DFT results

V2AlC in P63/mmc, oxygen trapped by the vanadium vacancy, O next to 3 Al and 1 V by PBEsol on rescaled r2SCAN geometries (remark: not checked against measurements) => interstitial O–vacancy binding energy without zero-point correction (positive = attractive) 0.38 eV, O–vacancy binding energy (relative to interstitial O, positive for attraction, with r2SCAN ZPE correction) 0.37 eV
Nb4N3 in I4/mmm, V_Nb–O complex, the lowest of the inequivalent Nb sites, O next to 5 Nb, host N displaced off the lattice sites by PBEsol on rescaled r2SCAN geometries (remark: not checked against measurements; the lowest interstitial has a host atom off its site, which may take a high barrier to reach; in the undisturbed crystal it would dissolve less, bind to vacancies more strongly and perhaps move faster) => interstitial O–vacancy binding energy without zero-point correction (positive = attractive) 1.38 eV, O–vacancy binding energy (relative to interstitial O, positive for attraction, with r2SCAN ZPE correction) 1.38 eV